First-principles data

We ran DFT-PBEsol on polar orthorhombic (Pca21) ZrO2 with Lu on 6.25% of the cation sites and compensating vacancies on 1.56% of the O sites ((111) film at 0% biaxial strain, one quasi-random Zr30Lu2O63 cell) (remark: not checked against measurements) and found that its theoretical band gap (counting any defect levels) is 3.34 eV. We ran ωB97X-D3(BJ) on gaseous PH(iPr)⁻ (singlet, anion of: hydrido(isopropyl)phosphorus) and found that its distance from the phosphorus centre to a ligand hydrogen atom is 1.435 Å, its distance from the phosphorus centre to a ligand carbon atom is 1.886 Å and its ∠C–P–H is 95 degrees. When Mo_5 cluster on TiN(111) with O at 100% of the next-layer N sites (lowest form found, unreacted with the surface) is calculated with r2SCAN+rVV10 (remark: this method missed its lab check; an idealized termination), the energy gain per atom on clustering of isolated adatoms (positive if clustering is favourable) is 0.81 eV, the adatom detachment energy (one atom, final state an isolated adatom) is 1.34 eV, the formation energy per atom relative to the bulk metal is 2.53 eV, the per-atom atomization energy of the supported cluster, to free atoms and the bare surface is 3.46 eV and the fragmentation energy into adsorbed clusters of 3 and 2 atoms is 2.53 eV. When B at the Σ3 STGB (boundary plane (111), tilt axis [1-10]) in bcc Mo (interstitial, 5.82 solute atoms per nm²) is calculated with LAK + Landauer transport (remark: the same calculation in r2SCAN missed its lab check on pure metals' clean boundaries), the increase in resistance-area product over the clean boundary is -0.024 fΩ m², the specific resistance is 0.780 fΩ m², the mean reflection coefficient for electrons is 47.6 % and the conductance per area from the Landauer formula is 0.6097 ×10¹⁵ S/m².